Computed values

VSi<sub>2</sub> (space group P6<sub>2</sub>22, no. 180), N<sub>i</sub> center, under 1 bar each of NH3 and H2, if no compound forms; RPBE on rescaled r2SCAN geometries (remark: not checked against measurements); log10 of the nitrogen solubility (atoms per host atom) at 100 °C: -34.6; log10 of the nitrogen solubility (atoms per host atom) at 400 °C: -18.8; log10 of the nitrogen solubility (atoms per host atom) at 800 °C: -11.2